First-principles data

crystal	symmetry	case	method	result
C₂INO	P1̄, triclinic	at 2 GPa	HSE06+D3	calculated direct band gap 2.769 eV
ScZr₃Ge₂	P4̄m2, tetragonal	-	revTPSS	D(E) averaged from about 0.2 eV below to about 0.2 eV above EF 0.802 states/eV per atom
D03 Mg₃Y	-	-	hybrid DFT (HSE06)	calculated energy band gap 0.0 eV
ScAu₅	F4̄3m, cubic	-	DFT (PBEsol)	volume per atom 18 Å³ per atom